Computed values

DD-r2SCAN gives Au<sub>Si</sub> in beta-trisilicon tetranitride (spin magnetic moments of 0 and 1 μB in charge states -1 and -2, respectively, metastable in charge state -1) (remark: a lower electronic state was found) a mass-weighted displacement ΔQ between charge states -1 and -2 of 3.26 amu^½ Å and a ΔR<sub>max</sub> between charge states -1 and -2 of 0.21 angstrom. DFT (r2SCAN) predicts that Tc on Si's site in 4H-SiC (P63mc) (on the quasi-cubic site of Si, net spin 2 μB at charge +1 and 1 μB at charge 0) has a mass-weighted displacement ΔQ between charge states +1 and 0 of 0.81 amu^½ Å and a ΔR<sub>max</sub> between charge states +1 and 0 of 0.06 angstrom. HISS predicts that Ta<sub>Hf</sub> in ferroelectric orthorhombic hafnium(IV) oxide (spin-polarized, total moment 1 μB at charge state 0 and 2 μB at charge state -1) has a mass-weighted displacement ΔQ between charge states 0 and -1 of 1.43 amu^½ Å and a ΔR<sub>max</sub> between charge states 0 and -1 of 0.13 angstrom. DD-r2SCAN gives Ir on Si's site in alpha-quartz SiO2 (P3221) (net spin 3 μB at charge 0 and 2 μB at charge -1, in a metastable form at charge -1) a mass-weighted displacement ΔQ between charge states 0 and -1 of 3.13 amu^½ Å and a ΔR<sub>max</sub> between charge states 0 and -1 of 0.35 angstrom. DD-r2SCAN gives Rh<sub>i</sub> in Si (elemental silicon) (spin-polarized, total moment 2 μB at charge state +1 and 1 μB at charge state 0) a mass-weighted displacement ΔQ between charge states +1 and 0 of 1.55 amu^½ Å and a ΔR<sub>max</sub> between charge states +1 and 0 of 0.12 angstrom. hybrid DFT (HSE06) gives Ir<sub>Al</sub> in sapphire (aluminum(III) oxide) (spin-polarized, total moment 1 μB at charge state +1 and 0 μB at charge state 0) a mass-weighted displacement ΔQ between charge states +1 and 0 of 0.88 amu^½ Å and a ΔR<sub>max</sub> between charge states +1 and 0 of 0.07 angstrom. HISS predicts that C<sub>i</sub> in zinc blende GeSi (chemically ordered alloy, total spin moment of 1 μ_B in the +1 charge state and 0 μ_B in the 0 charge state) has a mass-weighted displacement ΔQ between charge states +1 and 0 of 1.17 amu^½ Å and a ΔR<sub>max</sub> between charge states +1 and 0 of 0.06 angstrom. DFT (r2SCAN) gives K on Ga's site in wurtzite GaN (P63mc) (net spin 2 μB at charge 0 and 1 μB at charge -1) (remark: the spin is unsure) a mass-weighted displacement ΔQ between charge states 0 and -1 of 1.75 amu^½ Å and a ΔR<sub>max</sub> between charge states 0 and -1 of 0.15 angstrom. hybrid DFT (HSE06) gives a near-interface H_i at the GaN(0001)/Al<sub>2</sub>O<sub>3</sub> interface (in a-Al<sub>2</sub>O<sub>3</sub>, 3.7 Å from interface 1 with the Ga face (0001) of GaN, relaxed with 1 O bond(s) at charge +1 and 1 Al bond(s) at charge -1) (remark: one site in one model; its depth differs with its charge; this method missed its lab check; includes rebonding) a mass-weighted displacement ΔQ between charge states +1 and -1 of 7.5 amu^½ Å. DD-r2SCAN gives Cu<sub>Hf</sub> in monoclinic HfZrO<sub>4</sub> (hafnium zirconate) (Pc) (spin-polarized, total moment 2 μB at charge state -1 and 1 μB at charge state -2) a mass-weighted displacement ΔQ between charge states -1 and -2 of 1.96 amu^½ Å and a ΔR<sub>max</sub> between charge states -1 and -2 of 0.23 angstrom. HISS gives Cr<sub>Zr</sub> in baddeleyite (zirconium(IV) oxide) (spin-polarized, total moment 2 μB at charge state 0 and 3 μB at charge state -1) a mass-weighted displacement ΔQ between charge states 0 and -1 of 2.13 amu^½ Å and a ΔR<sub>max</sub> between charge states 0 and -1 of 0.16 angstrom. HISS gives V<sub>O</sub>-V<sub>O</sub> in monoclinic InGaZnO<sub>4</sub> (indium gallium zinc oxide) (P2/m) (cation-ordered cell, pair of O sites: 3 In + 1 Zn neighbours, average bond length 2.12 Å, and 3 In + 1 Zn neighbours, average bond length 2.12 Å, M = 1 μB at charge +1, M = 0 μB at charge 0, metastable structure in charge state 0) (remark: one charge is never the lowest (negative U)) a mass-weighted displacement ΔQ between charge states +1 and 0 of 7.40 amu^½ Å and a ΔR<sub>max</sub> between charge states +1 and 0 of 0.49 angstrom.